chalcopyrite CuTlTe2 | r2SCAN meta-GGA | volume: 31.4 Å3/atom